When CoSb2-type rhodium diphosphide is calculated with HSE06, with r²SCAN's spin-orbit correction, the calculated photodiode band gap is 0.92 eV.